Simulation summary

DFT-r2SCAN gives BaInSi in Imma a stiffness coefficient c44 of 30.2 GPa, a stiffness coefficient c55 of 40.1 GPa and a stiffness coefficient c66 of 40.7 GPa. DFT-r2SCAN predicts that SrMgAu in Pnma has a stiffness coefficient c11 of 69.7 GPa, a stiffness coefficient c12 of 38.9 GPa, a stiffness coefficient c13 of 28.0 GPa, a stiffness coefficient c22 of 64.5 GPa, a stiffness coefficient c23 of 39.3 GPa and a stiffness coefficient c33 of 55.1 GPa.